DFT results

According to r2SCAN meta-GGA, CuNi₃Ge (space group Cmcm, No. 63) has a volume of 11.2 Å³/atom. According to r2SCAN meta-GGA, CoNiRh4Ga2 (space group P4/mmm) has a R(450 nm) of 59 %, a R(550 nm) of 59 %, a R(633 nm) of 58 % and a R(650 nm) of 58 %. According to r2SCAN+rVV10, MnSbSe2Cl (space group C2/m) has an electron DOS mass m_de of 0.48 mₑ, an effective density of states at the conduction band edge at room temperature of 8.3e+18 cm^-3, an energy separation to the next conduction band of the same spin of 0.18 eV, an effective mass (holes) of 2.4 mₑ, a hole DOS mass m_dh of 3.0 mₑ and an effective density of states at the valence band edge at room temperature of 1.3e+20 cm^-3. According to r2SCAN meta-GGA, In₅Au (space group C2/m, No. 12) has a real relative permittivity (n² − k²) at 633 nm of -35 and an imaginary part of the dielectric function at 633 nm of 22.